Simulation summary

Within r2SCAN, vacancy-compensated Gd-doped Pca2₁ ZrO₂, Gd on 6.25% of cation sites and vacancies on 1.56% of O sites ((111) thin film under -1% epitaxial strain, equal biaxial, one Zr₃₀Gd₂O₆₃ SQS supercell, single-domain, Cartesian 1 along the longest lattice vector of the polar cell, 3 along +P with fluorite as the zero of polarization) (remark: not checked against measurements) is found to have an elastic stiffness constant C44 of 73 GPa, an elastic stiffness constant C55 of 75 GPa and an elastic stiffness constant C66 of 110 GPa.
O vacancy in amorphous In–Ga–Zn–O with a cation ratio In:Ga:Zn of 1:3:6 (154-atom cell, configuration 8) was studied in HSE06 (relaxed in HSE06) (remark: a learned potential made the glass; not checked against measurements; the RPA puts such levels lower in energy), where its trap depth below E_C of the (+2/0) level, with the energetically preferred site taken for each charge equals 0.02 eV.
Within RPBE ΔSCF on r2SCAN+rVV10 geometries, a C atom (bonded to H, N and 2 C; one of 2 alike) of intact adsorbed SiH3(NiPr2) on Mo(110) with one threefold-site O atom per two top-layer Mo atoms (2×1 periodicity) (adsorbed at an areal density of 0.89/nm²) (remark: its lab check passed, but had no case like this; at best metastable, as a reacted form is lower; the hole is probably overscreened in this small cell) is found to have a C 1s core-level binding energy (CLBE, Fermi-level reference, aligned to one measured peak) of 286.20 eV.
ZrMoP in P-62m (r2SCAN structure) was studied in PBEsol, where its average Fermi velocity equals 2.96 ×10⁵ m/s.
a pair of neutral Ne and Ga atoms in vacuum (lowest electronic state found, relative to the separated-atom limit) was studied in scalar-relativistic LDA (remark: not checked against measurements), where its interaction energy at a separation of 0.15 Å equals 10379.8 eV, its interaction energy at a separation of 0.2 Å equals 5937.5 eV, its interaction energy at a separation of 0.25 Å equals 3789.6 eV, its interaction energy at a separation of 0.3 Å equals 2503.7 eV, its interaction energy at a separation of 0.35 Å equals 1686.7 eV and its interaction energy at a separation of 0.4 Å equals 1171.3 eV.
A Ba substitutional on W (Ba_W) in 2H-tungsten diselenide in P6₃/mmc, #194 was studied in r2SCAN+rVV10 with HSE06 band edges (remark: a charge may not be stable), where its highest stable charge state equals 1 e.
Within r2SCAN, an Al–F defect pair (Al_Si–Fᵢ) in 4H-silicon carbide in P6₃mc, #186 (4H polytype, charge 0, Cs symmetry, local vibrational mode: the 4th highest of 4, mostly of atoms other than the defect's F and Al, in a phonon gap) is found to have a fraction of the mode's kinetic energy on a C atom 2.36 Å from the defect's Al atom of 0.68, a greater of the fractional contributions to the mode kinetic energy from the 2 Si neighbours 2.61 Å away from the Al of the defect of 0.06 and a lower of the kinetic energy distribution (KED) fractions for the 2 silicon atoms 2.61 Å from the defect's aluminum of 0.05.
Within CCSD(T)//ωB97X-D3(BJ), the gas-phase dissociative ionization e⁻ + CHCl=CHCl → CHClCH + Cl⁺ + 2 e⁻ (parent molecule: (Z)-1,2-dichloroethylene) is found to have a thermodynamic threshold energy at 0 K of 16.88 eV.